Calculated properties

At the B3LYP-D4/C-PCM with 12 explicit outer waters level, [Sb(H2PO4)(OH)5]⁻(aq) (octahedral, singlet, ligand bound by 1 phosphoryl O, protonated at phosphoryl O ×2; ligand, in any protonation state: phosphate) shows a mean bond length from Sb to the ligand's phosphoryl O of 2.087 Å, a mean bond length from Sb to hydroxide of 2.010 Å, a number of hydrogen bonds donated to the outer waters of 5 and a number of hydrogen bonds accepted from the outer waters of 8.